{"formula": "amorphous HfO2 with 6.7 OH per nm²", "case": "reaction O-H* + Hf(NMe2)4 → O-Hf(NMe2)3* + HNMe2 (Hf(NMe2)4 = tetrakis(dimethylamido)hafnium) at a full inhibitor layer of isopropanol (bound by iPrOH + OH* → C3H7O* + H2O; 5.0 per nm²), less one molecule per cell,, 1.19 nm² cell", "xc": "r2SCAN+rVV10", "remark": "one patch of a glass that a learned potential made", "TS bond length of the reacting H–N pair [angstrom]": 1.35, "TS bond length of the reacting Hf–O pair [angstrom]": 2.26, "TS bond length of the reacting O–H pair [angstrom]": 1.16, "TS bond length of the reacting Hf–N pair [angstrom]": 2.26}
{"formula": "pristine W(110)", "case": "reaction [C6H5N]H* + Mo(NMe2)4 → [C6H5N]Mo(NMe2)3* + HNMe2 (Mo(NMe2)4 = tetrakis(dimethylamido)molybdenum) at a full inhibitor layer of aniline (bound by aniline → C6H6N* + ½ H2; 2.7 per nm²), less one molecule per cell,, simulation cell cross-section 1.48 nm²", "xc": "r2SCAN+rVV10", "reacting H-N distance at the transition state (shorter of two) [angstrom]": 1.27, "longer forming-or-breaking H-N distance at the TS [angstrom]": 1.31, "reacting Mo-N distance at the transition state (shorter of two) [angstrom]": 2.30, "longer forming-or-breaking Mo-N distance at the TS [angstrom]": 3.02}
{"formula": "a-Si3N4 with an areal density of 4.3 per nm² for NH2 and 4.3 per nm² for NH", "case": "reaction [C8H17O3P]H* + HfCp(NMe2)3 → [C8H17O3P]Hf(C5H5)(NMe2)2* + HNMe2 (HfCp(NMe2)3 = (cyclopentadienyl)tris(dimethylamido)hafnium) at a full inhibitor layer of octylphosphonic acid (bound by OctPO3H2 + NH2* → PC8H18O3* + NH3; 4.3 per nm²), less one molecule per cell,, simulation cell cross-section 1.16 nm²", "xc": "r2SCAN+rVV10", "remark": "one patch of a glass that a learned potential made; the reference layer relaxed to a lower form; the slab has a lower form", "TS bond length of the reacting H–N pair [angstrom]": 2.55, "TS bond length of the reacting Hf–O pair [angstrom]": 3.72, "TS bond length of the reacting O–H pair [angstrom]": 0.97, "TS bond length of the reacting Hf–N pair [angstrom]": 2.14}